First-principles data

compound	symmetry	case	functional	remark	substitution energy [eV]
TiSiC2	P3m1	Nb substituting for Ti (site 2 of 3), 1 in 12	PBE	doubtful: it includes the strain energy of another functional's geometry	0.82
3R graphite (C)	-	B<sub>C</sub>, 1 in 32	rev-vdW-DF2	-	1.03